First-principles data

According to rev-vdW-DF2, NH2N adsorbed on Mo(110) has a shortest bond from adsorbate N to surface Mo of 2.04 Å, a N-N bond length within the adsorbate of 1.41 Å and a N-H bond length within the adsorbate of 1.03 Å.
According to rev-vdW-DF2, trimethyl(pyrrolidino)silane adsorbed on bare β-Mo2N(001) (adsorbed as the whole molecule, 0.69 per square nanometre) (remark: the surface is metastable, as it has a lower form) has a shortest bond from adsorbate N to surface Mo of 2.45 Å.
At the rev-vdW-DF2 level, (CH3)3CNH on Si-terminated Mo5Si3(110) shows a shortest bond from adsorbate N to surface Mo of 2.17 Å, a longest C-C bond length within the adsorbate of 1.54 Å and a C-N bond length within the adsorbate of 1.51 Å.
At the rev-vdW-DF2 level, SiFN(CH3)2 on Si-terminated Mo3Si(110) shows a shortest bond from adsorbate N to surface Mo of 2.37 Å, a shortest bond from adsorbate Si to surface Si of 2.37 Å, a shortest bond from adsorbate Si to surface Mo of 2.46 Å, a longest C-N bond length within the adsorbate of 1.49 Å, a N-Si bond length within the adsorbate of 1.83 Å and a Si-F bond length within the adsorbate of 1.63 Å.